a-InGaZnO₄ obtained at a quenching rate of 270 K ps⁻¹, O atom (bonded to 2 In and 1 Ga; 3.02 Å from the defect) at an O vacancy (charge 0; the missing O was bonded to 2 In and 1 Zn; nearest metals Zn at 1.7 Å, In at 1.8 Å, In at 2.3 Å, Ga at 3.2 Å and Ga at 3.2 Å)
functional: DFT-r2SCAN
remark: not checked against measurements; a learned potential made the glass; with the core hole its sign may differ
initial-state O 1s binding-energy shift (relative to its element's mean in the defect-free film): -0.06 eV
initial-state O 1s binding-energy shift (relative to the same atom without the defect): 0.12 eV